{"compound": "SiO2(101) surface in the α-cristobalite phase with a silanol number of 4.9 OH/nm² (single silanols)", "system": "etch step (*NH)SiF3 + H2O(g) → *NH2 + SiF3(OH)(g) (H2O breaking the last Si-N back bond), periodic slab with a lateral area of 1.63 nm²", "method": "r2SCAN+rVV10", "change in the cell's outward dipole (after the step, with any gaseous product gone, from the surface before the step) [e Å]": 0.34}
{"compound": "NH2/NH-terminated a-Si3N4 (4.3 NH2 nm⁻², 4.3 NH nm⁻²)", "system": "etch step (*N)2(*NH)SiF + H2O(g) → (*N)(*NH)SiF(OH) + *NH (H2O breaking the Si-N back bond (to *N)), reacting Si: initial d(Si-F) = 1.61 Å, d(Si-N) = 1.70, 1.78, 1.82 Å, 1.82 Å bond broken, 1.16 nm² supercell", "method": "r2SCAN+rVV10", "remark": "its edge-sharing tetrahedra may be unusually reactive; one patch of a glass that a learned potential made; one site of one small amorphous model; the surface is metastable, as it has a lower form", "change in the cell's outward dipole (with the products adsorbed, from the surface before the step) [e Å]": -0.13}
{"compound": "Si(100)-2×1 slab with the dangling bond of every dimer atom saturated by one H", "system": "reaction Si-H* + GaEt3 → Si-GaEt2* + C2H6 (ligand exchange on a hydrogen-ended surface), periodic cell with a 1.18 nm² cross section", "method": "r2SCAN+rVV10", "change in the cell's outward dipole (at the transition state, from the surface before the step) [e Å]": 0.25, "Hirshfeld charge of the reacting Si atom (at the transition state) [e]": 0.01, "Hirshfeld charge of the reacting H atom (at the transition state) [e]": -0.01, "Hirshfeld charge of the reacting Ga atom (at the transition state) [e]": 0.34, "Hirshfeld charge of the reacting C atom (at the transition state) [e]": -0.13, "change in the cell's outward dipole (after the step, with any gaseous product gone, from the surface before the step) [e Å]": 0.20}
{"compound": "H-Ge(100) surface (2×1, 1 H on each dimer atom)", "system": "etch step (*Ge)GeF3 + HF(g) + H2O(g) → *GeH + GeF4(g) + H2O(g) (HF breaking the last Ge-Ge back bond, with H2O as the proton's relay; once the site has reacted with 2 HF), periodic slab with a lateral area of 1.28 nm²", "method": "r2SCAN+rVV10", "change in the cell's outward dipole (at the transition state, from the surface before the step) [e Å]": 0.24, "Hirshfeld charge of the reacting F atom (at the transition state) [e]": -0.21, "Hirshfeld charge of the reacting O atom (at the transition state) [e]": -0.14}
{"compound": "silicon (110) passivated with hydrogen except at the sites involved", "system": "reaction SiCl3* + H* → SiCl2* + HCl(g) (elimination from an adsorbed fragment; the group's Cl leaves with the other site's H, and its Si atom bonds to that site) at two bonded surface atoms (Ge-SiCl3 and Ge-H), periodic cell with a 1.25 nm² cross section", "method": "r2SCAN+rVV10", "remark": "the saddle may be that of another motion", "change in the cell's outward dipole (at the transition state, from the surface before the step) [e Å]": 0.06, "Hirshfeld charge of the reacting Ge atom (at the transition state) [e]": -0.04, "Hirshfeld charge of the reacting H atom (at the transition state) [e]": 0.03, "Hirshfeld charge of the reacting Si atom (at the transition state) [e]": 0.33, "Hirshfeld charge of the reacting Cl atom (at the transition state) [e]": -0.17}
{"compound": "clean MgO(100) surface", "system": "etch step PF3(g) → F (on 2 Mg) + PF2 (on 2 Mg and 1 O) (PF3 breaking its P-F bond), periodic slab with a lateral area of 1.41 nm²", "method": "r2SCAN+rVV10", "remark": "the saddle covers only a later part of the step; the saddle may be that of another motion", "change in the cell's outward dipole (at the transition state, from the surface before the step) [e Å]": -0.48}
{"compound": "H-passivated Si(001)-2×1", "system": "neutral N atom on Si's site, periodic cell with a 2.36 nm² cross section", "method": "r2SCAN+rVV10", "change in the cell's outward dipole (with N in the top atomic layer, without that site's H, from the slab with N in the ninth atomic layer) [e Å]": -0.01}
{"compound": "clean InP(110)", "system": "reaction AsH3(g) → AsH2* + H* (dissociative adsorption; AsH2 goes to the In atom and H to the P atom) at two top atoms that surface each other across a trough (bare In and bare P), 1.47 nm² cell", "method": "r2SCAN+rVV10", "change in the cell's outward dipole (at the transition state, from the surface before the step) [e Å]": 0.16, "change in the cell's outward dipole (with the products adsorbed, from the surface before the step) [e Å]": -0.08}
{"compound": "4H-SiC(000-1) slab with the remaining surface sites capped by H atoms", "system": "reaction SiH3* + H* → SiH2* + H2(g) (elimination from an adsorbed fragment; the group's H leaves with the other site's H) at two neighbouring top atoms (C-SiH3 and C-H), periodic cell with a 0.98 nm² cross section", "method": "r2SCAN+rVV10", "change in the cell's outward dipole (at the transition state, from the surface before the step) [e Å]": 0.12, "change in the cell's outward dipole (after the step, with any gaseous product gone, from the surface before the step) [e Å]": 0.00}
{"compound": "hydrogen-terminated Si(001)-2×1 surface with an in-plane strain of +1.5%", "system": "neutral Sn atom on Si's site, periodic cell with a 2.44 nm² cross section", "method": "r2SCAN+rVV10", "change in the cell's outward dipole (with Sn in the top atomic layer, from the slab with Sn in the ninth atomic layer) [e Å]": 0.02, "change in the cell's outward dipole (with Sn in the second atomic layer, from the slab with Sn in the ninth atomic layer) [e Å]": 0.01, "change in the cell's outward dipole (with Sn in the third atomic layer (between the dimer rows), from the slab with Sn in the ninth atomic layer) [e Å]": 0.01, "change in the cell's outward dipole (with Sn in the third atomic layer (under a dimer row), from the slab with Sn in the ninth atomic layer) [e Å]": -0.02, "change in the cell's outward dipole (with Sn in the fourth atomic layer (between the dimer rows), from the slab with Sn in the ninth atomic layer) [e Å]": 0.00, "change in the cell's outward dipole (with Sn in the fourth atomic layer (under a dimer row), from the slab with Sn in the ninth atomic layer) [e Å]": -0.01}